First-principles data

With DFT-LDA, we obtain for ordered Mg₂Sc₃Hf₀.₅Zr₀.₅ (#139) (remark: doubtful: it includes the strain energy of another functional's geometry) an energy of mixing from Mg2Sc3Hf and Mg2Sc3Zr in the P4/mmm structure of 0.500 meV/atom.